Simulation summary

We ran BEEF-vdW on CuGe in Immm, no. 71 and found that its density of states within about 0.2 eV of the Fermi energy is 0.328 states/eV per atom and its Fermi velocity averaged over the Fermi surface is 8.044 10⁵ m/s.
When CH₇P₇O₄ in Pc, no. 7 (+1% isotropic strain within the (100) plane) is calculated with rVV10, the total energy per atom referenced to zero strain is 0.237 meV per atom and the half-trace of the in-plane stress tensor (compression negative) is 0.252 GPa.